DFT results

Calculations on a neutral rhodium antisite on the aluminum site (Rh(Al)) in Hf3Rh2PdAl3 in P31m, no. 157 (calculated in a cell of 27 atoms) with r²SCAN yield a mean outward NN displacement Δr around the defect of 0.188 Å and a largest host-atom relaxation distance of 0.294 Å.
With r²SCAN, we obtain for a neutral indium monovacancy (V(In)) (10-fold site) in In5Al in Fmmm, no. 69 (calculated in a cell of 24 atoms) a mean outward NN displacement Δr around the defect of -0.144 Å and a largest host-atom relaxation distance of 0.226 Å.
With r²SCAN, we obtain for a neutral Cd vacancy (site 1 of 4) in Cd8SeTe7 in Fmm2 (32-atom cell) a mean outward NN displacement Δr around the defect of -0.203 Å and a largest host-atom relaxation distance of 0.250 Å.
Calculations on a neutral Ti-on-Zr antisite (site 3 of 3) in Zr5Ti3N8 in P2/m (32-atom cell) with r²SCAN yield a mean outward NN displacement Δr around the defect of -0.056 Å and a largest host-atom relaxation distance of 0.060 Å.
With GGA-PBEsol, we obtain for a neutral aluminum antisite on the cerium site (Al(Ce)) in tetragonal CePdAl3 (calculated in a cell of 25 atoms) a mean outward NN displacement Δr around the defect of 0.004 Å and a largest host-atom relaxation distance of 0.232 Å.
With r²SCAN, we obtain for a neutral magnesium monovacancy (V(Mg)) (next to 1 Ga, 10 Mg and 1 Sn) in Mg14GaSn in P-6m2, no. 187 (calculated in a cell of 32 atoms) a mean outward NN displacement Δr around the defect of -0.034 Å and a largest host-atom relaxation distance of 0.138 Å.
Calculations on a neutral sulfur monovacancy (V(S)) (site 1 of 2) in BaHf4S8 in R-3m, no. 166 (calculated in a cell of 26 atoms) with r²SCAN yield a mean outward NN displacement Δr around the defect of -0.012 Å and a largest host-atom relaxation distance of 0.034 Å.
With GGA-PBEsol, we obtain for a neutral carbon antisite on the silicon site (C(Si)) (site 11 of 11) in Ge4Si11C in Cm, no. 8 (calculated in a cell of 32 atoms) a mean outward NN displacement Δr around the defect of -0.323 Å and a largest host-atom relaxation distance of 0.347 Å.
With r²SCAN, we obtain for a neutral rhodium monovacancy (V(Rh)) (site 1 of 2) in Rh3Pt in I4/mmm, no. 139 (calculated in a cell of 32 atoms) a mean outward NN displacement Δr around the defect of -0.023 Å and a largest host-atom relaxation distance of 0.054 Å.
Calculations on a neutral gallium monovacancy (V(Ga)) (site 4 of 6) in Ga3PAs2 in P3m1, no. 156 (calculated in a cell of 36 atoms) with r²SCAN yield a mean outward NN displacement Δr around the defect of -0.246 Å and a largest host-atom relaxation distance of 0.251 Å.
Calculations on a neutral oxygen monovacancy (V(O)) in tetragonal caesium superoxide in I4/mmm, no. 139 (calculated in a cell of 24 atoms) with r²SCAN yield a mean outward NN displacement Δr around the defect of -0.635 Å and a largest host-atom relaxation distance of 0.635 Å.
Calculations on a neutral arsenic monovacancy (v(As)) in VPd5As in P4/mmm, no. 123 (calculated in a cell of 28 atoms) with r²SCAN yield a mean outward NN displacement Δr around the defect of -0.024 Å and a largest host-atom relaxation distance of 0.029 Å.
Calculations on a neutral cobalt monovacancy (V(Co)) (next to 7 Al, 6 Co and 1 Nb) in NbCo6Al5 in Cmmm, no. 65 (calculated in a cell of 36 atoms) with GGA-PBEsol yield a mean outward NN displacement Δr around the defect of -0.019 Å and a largest host-atom relaxation distance of 0.099 Å.
Calculations on a neutral gold monovacancy (V(Au)) in NbAuAl in I4mm, no. 107 (calculated in a cell of 27 atoms) with r²SCAN yield a mean outward NN displacement Δr around the defect of -0.045 Å and a largest host-atom relaxation distance of 0.105 Å.
Calculations on a neutral hafnium monovacancy (V(Hf)) in Y2HfP3 in I4/mmm, no. 139 (calculated in a cell of 30 atoms) with r²SCAN yield a mean outward NN displacement Δr around the defect of 0.134 Å and a largest host-atom relaxation distance of 0.143 Å.
Calculations on a neutral phosphorus antisite on the ruthenium site (P(Ru)) in TaRuP in Pnma, no. 62 (calculated in a cell of 24 atoms) with r²SCAN yield a mean outward NN displacement Δr around the defect of 0.185 Å and a largest host-atom relaxation distance of 0.265 Å.